Simulation summary

## Mo(110), with half a layer of O in threefold hollows (2×1), surface Mo atom (bonded to O and 10 Mo, and to C of the adsorbate; 1.0 Å below the adsorbate-free surface's top heavy atom) beside reacted AlEt3 (split into C4H10Al (on O) and C2H5 (on Mo)), coverage 0.89 per nm²
r²SCAN+rVV10 results
remark: other products may be lower
d(Mo–O): 2.07 angstrom
smallest bond length d(Mo–Mo): 2.56 angstrom
length of the longest molybdenum–molybdenum bond: 3.25 angstrom
substrate–adsorbate bond distance d(Mo–C): 2.28 angstrom

## a-Al<sub>2</sub>O<sub>3</sub> (7.2 OH/nm²), Mo atom (bonded to O and 4 Cl, and to O of the surface) of intact adsorbed MoOCl4, coverage 0.90 per nm²
r²SCAN+rVV10 results
remark: one small patch, and a learned potential made the glass; the surface is metastable, as it has a lower form
d(Mo–O): 1.66 angstrom
d<sub>min</sub>(Mo–Cl): 2.30 angstrom
largest bond length d(Mo–Cl): 2.37 angstrom
d(Mo–O_surf): 2.22 angstrom
height above the topmost non-hydrogen atom of the adsorbate-free surface: 1.2 angstrom

## bare W(110) slab, Mo atom (in Cl2MoO; bonded to O and 2 Cl, and to 2 W of the surface) of the adsorbed product of the step MoO2Cl2 → MoOCl2* + O*, coverage 0.88 per nm²
r²SCAN+rVV10 results
remark: the product may have lower forms
d(Mo–O): 1.92 angstrom
d<sub>min</sub>(Mo–Cl): 2.52 angstrom
largest bond length d(Mo–Cl): 2.69 angstrom
shortest Mo–W_surf bond distance: 2.45 angstrom
longest Mo–W(surf) bond length: 2.50 angstrom
height above the topmost non-hydrogen atom of the adsorbate-free surface: 2.0 angstrom

## silanol-terminated α-quartz SiO<sub>2</sub>(0001) slab (geminal SiOH: 9.7 nm⁻²), Mo atom (bonded to O and 4 Cl, and to O of the surface) of intact adsorbed MoOCl4, coverage 0.70 per nm²
r²SCAN+rVV10 results
d(Mo–O): 1.65 angstrom
d<sub>min</sub>(Mo–Cl): 2.29 angstrom
largest bond length d(Mo–Cl): 2.35 angstrom
d(Mo–O_surf): 2.47 angstrom
height above the topmost non-hydrogen atom of the adsorbate-free surface: 2.7 angstrom

## adsorbate-free In<sub>2</sub>O<sub>3</sub>(111) in the bixbyite structure, Mo atom (in ClMoO2; bonded to 2 O and Cl, and to O of the surface) of reacted MoO2Cl2 (split into ClMoO2 (on In and O) and Cl (on In)), coverage 0.56 per nm²
r²SCAN+rVV10 results
remark: other products may be lower
d(Mo–O): 1.74 angstrom
d(Mo–Cl): 2.25 angstrom
d(Mo–O_surf): 1.74 angstrom
height above the topmost non-hydrogen atom of the adsorbate-free surface: 1.6 angstrom

## bare Ir(111), Mo atom (bonded to O and 4 Cl, and to 2 Ir of the surface) of intact adsorbed MoOCl4, coverage 0.98 per nm²
r²SCAN+rVV10 results
remark: partly dissociated, with a bond stretched by over 18%; at best metastable, as a reacted form is lower
d(Mo–O): 1.76 angstrom
d<sub>min</sub>(Mo–Cl): 2.29 angstrom
largest bond length d(Mo–Cl): 2.82 angstrom
shortest Mo–Ir_surf bond distance: 2.49 angstrom
longest Mo–Ir(surf) bond length: 2.91 angstrom
height above the topmost non-hydrogen atom of the adsorbate-free surface: 2.3 angstrom